Crystal	Space group	System	Method	Remark	E_f [eV atom⁻¹]
In2GaAsSb2	C2/m	C2 order with 50% unlike pairs	TPSS	doubtful: it includes the strain energy of another functional's geometry	0.0
Lu2GaBiO6 (lutetium gallium bismuth oxide)	#187	-	MACE-MPA-0+D3(BJ) (machine-learned potential)	-	-2.7
intermetallic In3NiSn	#8	-	PBE	-	0.1
GeSi5	Amm2	-	RPBE	doubtful: it includes the strain energy of another functional's geometry	0.0